First-principles data

Sc₂ZnC₂ (I4/mmm) | DFT-HSE06 | formation energy -0.3 eV/atom